Simulation summary

| formula | symmetry | case | method | minimum optical phonon frequency ω_min at the Γ point (imaginary modes negative) [cm^-1] |
|---|---|---|---|---|
| InAl2NAs2 | Imm2 | - | PET-OMat-S (machine-learned potential) | 64.34 |
| α-GeTe | R3m | -1.6% biaxial strain in the (11-20) plane | PET-OMat-S (machine-learned potential) | 87.60 |
| Sr2ZnN2 | I4/mmm | -1% biaxial strain in the (001) plane | PBE | 108.8 |
| CdHgSeTe | P3m1 | -1.5% uniaxial strain along [0001], other dimensions held | PBE+D3(BJ) | 12.69 |